Simulation summary

1. amorphous Si3N4 with 4.3 NH2 and 4.3 NH per 100 Å² of surface, reaction N-H* + HfCp2Me2 → N-Hf(C5H5)2Me* + CH4 (HfCp2Me2 = bis(cyclopentadienyl)dimethylhafnium), 1.16 nm² surface unit cell: r2SCAN+rVV10 (remark: one patch of a glass that a learned potential made; the slab has a lower form) transition-state Bader charge of the reacting N atom -1.73 e, transition-state Bader charge of the reacting H atom 0.36 e, transition-state Bader charge of the reacting Hf atom 2.21 e, transition-state Bader charge of the reacting C atom -0.40 e